Simulation summary

freestanding (011)-oriented ZrO2 thin film 8 cation layers thick, cut from the ferroelectric orthorhombic Pca2_1 phase, polarization along c, 1 F⁻ adsorbed on the positive surface and 1 O replaced by F on the negative surface per 38 Å² cell | HSE06 on r2SCAN+rVV10 geometries (remark: not checked against measurements; rough, as the bare film leaves this phase) | energy change ΔE on adding charges to the faces of the bare film by uptake of HF and loss of H2O (per pair, negative when favoured): -1.645 eV
substrate-free HfO2 film 6 cation layers thick, cut parallel to the (110) plane of the tetragonal P42/nmc crystal, Miller indices referred to a 3.6 × 3.6 × 5.2 Å cell, 4 H2O adsorbed per 26 Å² surface cell on each side | r2SCAN on r2SCAN+rVV10 geometries (remark: the same calculation in r2SCAN+rVV10 missed its lab check; the bare film was held to its symmetry) | adsorption energy per H2O relative to the bare film (negative if favorable): -1.253 eV